{"formula": "(100)-oriented 180° domain boundary in polar orthorhombic ZrO₂, space group Pca2_1", "case": "with the tetragonal pattern reversed and the polar layers in register", "xc": "r2SCAN+rVV10", "remark": "not checked against measurements", "σ_DW [mJ/m²]": 249.1, "barrier for the whole wall to move one step, with oxygen staying in its cation tetrahedron [mJ/m²]": 877.1, "electric field at which the rigid-wall migration barrier vanishes at 0 K, with oxygen staying inside its cation tetrahedron [MV/cm]": 67, "cross-wall polarization change (O staying in its cation tetrahedron) [μC/cm²]": 107.4, "expansion across the domain wall [pm]": -5}